trigonal H<sub>2</sub>Cd<sub>2</sub>O<sub>2</sub>BrCl(11-20) (space group P3m1), slab thickness = 7.4 Å by DFT (PBEsol) → distance between the top and bottom atomic planes of the slab 6.755 angstrom, separation of the closest pair of atoms 0.979 angstrom
cotunnite-type CaH2 (space group Pnma), (010) surface, 3.6 Å film by r2SCAN meta-GGA → distance between the top and bottom atomic planes of the slab 2.347 angstrom, separation of the closest pair of atoms 2.225 angstrom
fluorite-type lutetium dihydride(111), slab thickness = 14.5 Å by DFT (PBE) → distance between the top and bottom atomic planes of the slab 13.29 angstrom, separation of the closest pair of atoms 2.089 angstrom
NiHI (space group P63/mmc), (11-20) surface, 11.1 Å film by DFT (PBE) → distance between the top and bottom atomic planes of the slab 9.352 angstrom, separation of the closest pair of atoms 1.614 angstrom
monoclinic Sb<sub>2</sub>STe<sub>2</sub>(010) (space group C2/m), slab thickness = 6.2 Å by DFT (PBE) (remark: doubtful: the cells may differ in a second way, such as a distortion that only some of them made, so their differences needn't come from the stated change) → distance between the top and bottom atomic planes of the slab 4.311 angstrom
tetragonal In<sub>3</sub>P<sub>2</sub>As(100) (space group I-4m2), slab thickness = 4.3 Å by DFT (PBE) (remark: doubtful) → distance between the top and bottom atomic planes of the slab 3.421 angstrom
gamma-alane(010), slab thickness = 11.0 Å by DFT (PBEsol) → distance between the top and bottom atomic planes of the slab 10.54 angstrom, separation of the closest pair of atoms 1.607 angstrom
LiAgH3 (space group R3c), (11-20) surface, 10.0 Å film by DFT (PBE) → distance between the top and bottom atomic planes of the slab 9.839 angstrom, separation of the closest pair of atoms 1.687 angstrom
cubic SrH<sub>2</sub> (strontium hydride) (space group Fm-3m), (111) surface, slab thickness = 13.5 Å by DFT (PBE) → distance between the top and bottom atomic planes of the slab 11.76 angstrom, separation of the closest pair of atoms 2.501 angstrom
tetragonal RbNaHI(110) (space group P4mm), slab thickness = 6.1 Å by DFT (PBE) → distance between the top and bottom atomic planes of the slab 3.640 angstrom, separation of the closest pair of atoms 2.132 angstrom
tetragonal K<sub>2</sub>PtH<sub>4</sub>(100) (space group I4/mmm), slab thickness = 14.2 Å by DFT (PBEsol) → distance between the top and bottom atomic planes of the slab 13.54 angstrom, separation of the closest pair of atoms 1.636 angstrom
B1 sodium hydride(001), slab thickness = 7.2 Å by r2SCAN meta-GGA → distance between the top and bottom atomic planes of the slab 4.788 angstrom